| Crystal | Space group | Functional | Remark | Result |
|---|---|---|---|---|
| Ir8Ni | I4/mmm, no. 139 | DFT-r2SCAN | metallic, and in good metals electrons carry most of the heat | electronic thermal conductivity from the Wiedemann–Franz law at 300 K 49 W/(m K); bulk modulus divided by modulus of rigidity 1.75; longitudinal sound velocity 5.45 km s⁻¹; shear sound velocity 3.10 km s⁻¹; vm 3.45 km s⁻¹; θD 427 K; glass limit of κ_lat 1.1 W/(m K) |
| Al2CoRu | P4/mmm, no. 123 | DFT-r2SCAN | - | electronic DOS at the Fermi energy 0.48 per eV per atom |